Simulation summary

WMoS2Te2 in P-6m2, +1% equibiaxial strain in (10-10), other strain components zero
functional: rev-vdW-DF2
calculated E_gap: 0.00 eV